We ran ωB97M-V/SMD//B3LYP-D4 on the aqueous cleavage of the Si-B bond of SiH2(OH)-BH3⁻ (a cluster model of boron-doped silicon) by water (3 further explicit waters, in pure water, an alternative to the lowest path found, direct path with no adduct) (remark: this method missed its lab check) and found that its largest free energy barrier at 25 °C measured from the reactants or any preceding minimum is 146.9 kJ mol⁻¹.

When Ge-Si bond breaking by F⁻(aq) in SiGe modeled as a Ge(SiH$_{3}$)(OH)$_{2}$-SiH$_{3}$ cluster (6 further explicit waters, etchant at 1 mol/L, direct path with no adduct) is calculated with LC-ωPBE-D3(BJ)/SMD//B3LYP-D4 (remark: this method missed its lab check; ωB97M-V's barriers for Ge and SiGe are far above those from measured etch rates), the largest free energy barrier at 25 °C measured from the reactants or any preceding minimum is 138.2 kJ mol⁻¹ and the log10 of the Eyring rate constant per bond (s⁻¹) at 25 °C and 1 M etchant is -11.4.

When the cleavage of the Si–O bond by H$_{2}$SO$_{4}$ in water for the Si(OH)$_{2}$F-OSi(OH)$_{3}$ cluster model of SiO$_{2}$ (3 further explicit waters, etchant at 1 mol/L, its parts already together, associative path) is calculated with ωB97M-V/SMD//B3LYP-D4 (remark: this method missed its lab check), the largest free energy barrier at 25 °C measured from the reactants or any preceding minimum is 71.2 kJ mol⁻¹ and the log10 of the Eyring rate constant per bond (s⁻¹) at 25 °C and 1 M preassociated etchant is 0.3.

When the wet-etch reaction in which HF in water breaks the Si-Si bond of silicon modeled as a SiH$_{2}$(OH)-SiH(SiH$_{3}$)$_{2}$ cluster (3 further explicit waters, etchant at 1 mol/L, associative path) is calculated with ωB97M-V/SMD//B3LYP-D4 (remark: this method missed its lab check), the largest free energy barrier at 25 °C measured from the reactants or any preceding minimum is 64.8 kJ mol⁻¹, the log10 of the Eyring rate constant per bond (s⁻¹) at 25 °C and 1 M etchant is 1.4 and the common logarithm of the per-bond second-order rate constant k$_{2}$ in L mol⁻¹ s⁻¹ (Eyring theory, 25 °C, infinite dilution) is 1.4.

When the reaction of OH⁻(aq) with the low-k SiOCH model cluster Si(OSiH$_{3}$)$_{3}$-CH$_{3}$ that cleaves the Si–C bond (3 further explicit waters, etchant at 1 mol/L, associative path) is calculated with r2SCAN-D4/SMD//B3LYP-D4 (remark: this method missed its lab check; B3LYP-D4 and ωB97M-V disagree, so the saddle may be misplaced), the largest free energy barrier at 25 °C measured from the reactants or any preceding minimum is 130.5 kJ mol⁻¹ and the log10 of the Eyring rate constant per bond (s⁻¹) at 25 °C and 1 M etchant is -10.1.

We ran ωB97M-V/C-PCM//B3LYP-D4 on the aqueous cleavage of the Si-H bond of Si(SiH3)(NH2)(OH)-H (a cluster model of silicon with nitrogen) by F⁻ (3 further explicit waters, etchant at 1 mol/L, associative path) (remark: this method missed its lab check) and found that its largest free energy barrier at 25 °C measured from the reactants or any preceding minimum is 67.2 kJ mol⁻¹ and its log10 of the Eyring rate constant per bond (s⁻¹) at 25 °C and 1 M etchant is 1.0.

We ran ωB97M-V/C-PCM//B3LYP-D4 on the aqueous cleavage of the Si-N bond of Si(NHSiH3)3-NH2 (a cluster model of silicon nitride) by OH⁻ with N(CH3)4⁺ (3 further explicit waters, etchant at 1 mol/L, its parts already together, associative path) (remark: this method missed its lab check; ωB97M-V's Si-N barriers are far below those from measured etch rates) and found that its largest free energy barrier at 25 °C measured from the reactants or any preceding minimum is 53.0 kJ mol⁻¹ and its log10 of the Eyring rate constant per bond (s⁻¹) at 25 °C and 1 M preassociated etchant is 3.5.

We ran LC-ωPBE-D3(BJ)/SMD//B3LYP-D4 on the Ge–H oxidation reaction of Ge(GeH$_{3}$)$_{2}$F-H (a model cluster for germanium) with the HO$_{2}$⁻ ion in aqueous solution (3 further explicit waters, etchant at 1 mol/L, multistep oxidation) (remark: this method missed its lab check; ωB97M-V's barriers for Ge and SiGe are far above those from measured etch rates) and found that its largest free energy barrier at 25 °C measured from the reactants or any preceding minimum is 142.2 kJ mol⁻¹ and its log10 of the Eyring rate constant per bond (s⁻¹) at 25 °C and 1 M etchant is -12.1.